We ran harmonic transition-state theory on RPBE//rev-vdW-DF2 on CH3CH(CH3)NCH(O)CHNCH(CH3)CH3* → CH3CH(CH3)NCHCHO* + CH3CH(CH3)N* on Ni(111) and found that its log10 of the forward rate constant in s⁻¹ (200 °C) is 7.5, its log10 of the forward rate constant in s⁻¹ (300 °C) is 8.5, its log10 of the forward rate constant in s⁻¹ (400 °C) is 9.3 and its log10 of the backward rate constant in s⁻¹ (300 °C, per site at unit coverages) is -4.2.

We ran harmonic transition-state theory on r²SCAN+rVV10//rev-vdW-DF2 on the reaction NH2NH* → NHNH* + H* on Mo(111) (remark: the same calculation in rev-vdW-DF2 missed its lab check on barriers) and found that its log10 of the forward rate constant in s⁻¹ (200 °C) is 5.8, its log10 of the forward rate constant in s⁻¹ (300 °C) is 7.1, its log10 of the forward rate constant in s⁻¹ (400 °C) is 8.0 and its log10 of the backward rate constant in s⁻¹ (300 °C, per site at unit coverages) is 3.5.

When *CH3NH → *CH2NH + *H over Co(0001) is calculated with harmonic transition-state theory on RPBE//rev-vdW-DF2, the log10 of the forward rate constant in s⁻¹ (200 °C) is 5.2, the log10 of the forward rate constant in s⁻¹ (300 °C) is 6.6, the log10 of the forward rate constant in s⁻¹ (400 °C) is 7.5 and the log10 of the backward rate constant in s⁻¹ (300 °C, per site at unit coverages) is 7.2.

We ran harmonic transition-state theory on optB88-vdW//rev-vdW-DF2 on the reaction Ti(CH3NCH2)(N(CH3)2)3* → Ti(N(CH3)2)3* + CH3NCH2* on Al-terminated Al3Ti(110) (remark: the same calculation in rev-vdW-DF2 missed its lab check on barriers; the barrier may be too low, as DFT didn't follow the whole path) and found that its log10 of the forward rate constant in s⁻¹ (200 °C) is 5.6, its log10 of the forward rate constant in s⁻¹ (300 °C) is 6.8, its log10 of the forward rate constant in s⁻¹ (400 °C) is 7.6 and its log10 of the backward rate constant in s⁻¹ (300 °C, per site at unit coverages) is 1.3.

When the reaction RuO(PhEt)* → RuO* + PhEt* on Ru(10-15) (PhEt: ethylbenzene) is calculated with harmonic transition-state theory on optB88-vdW//rev-vdW-DF2 (remark: the same calculation in rev-vdW-DF2 missed its lab check on barriers; the barrier may be too low, as DFT didn't follow the whole path), the log10 of the forward rate constant in s⁻¹ (200 °C) is 9.9, the log10 of the forward rate constant in s⁻¹ (300 °C) is 10.4, the log10 of the forward rate constant in s⁻¹ (400 °C) is 10.8 and the log10 of the backward rate constant in s⁻¹ (300 °C, per site at unit coverages) is 7.9.

When the reaction Rh(acac)* → Rh(CH3C(O)CHC(CH2)O)* + H* on Rh(211) (acac: acetylacetonate) is calculated with harmonic transition-state theory on RPBE//rev-vdW-DF2, the log10 of the forward rate constant in s⁻¹ (200 °C) is 8.2, the log10 of the forward rate constant in s⁻¹ (300 °C) is 9.0, the log10 of the forward rate constant in s⁻¹ (400 °C) is 9.5 and the log10 of the backward rate constant in s⁻¹ (300 °C, per site at unit coverages) is 6.0.

We ran harmonic transition-state theory on rev-vdW-DF2 on AlH* + * → Al* + H* on Ir(111), with * a surface site (remark: this method missed its lab check on barriers; an earlier saddle may be higher) and found that its log10 of the forward rate constant in s⁻¹ (200 °C) is 11.6, its log10 of the forward rate constant in s⁻¹ (300 °C) is 11.9, its log10 of the forward rate constant in s⁻¹ (400 °C) is 12.1 and its log10 of the backward rate constant in s⁻¹ (300 °C, per site at unit coverages) is 11.8.

We ran harmonic transition-state theory on optB88-vdW//rev-vdW-DF2 on the reaction SiN(CH3)2* → N(CH3)2* + Si* on Si-terminated Mo3Si(110) (remark: the same calculation in rev-vdW-DF2 missed its lab check on barriers) and found that its log10 of the forward rate constant in s⁻¹ (200 °C) is 11.6, its log10 of the forward rate constant in s⁻¹ (300 °C) is 12.0, its log10 of the forward rate constant in s⁻¹ (400 °C) is 12.2 and its log10 of the backward rate constant in s⁻¹ (300 °C, per site at unit coverages) is 10.9.